Calculated properties

L10 MnGa [P4/mmm]
functional: r²SCAN
density: 7.31 g/cc
energy relative to competing phases: -52 meV per atom
atomisation energy per atom: 3.27 eV per atom
density of states at the Fermi level: 0.33 per eV per atom

monoclinic C3 Mo2 Nb2 [C2/m]
functional: r²SCAN
density: 8.10 g/cc
energy relative to competing phases: 41 meV per atom
atomisation energy per atom: 7.10 eV per atom
density of states at the Fermi level: 0.47 per eV per atom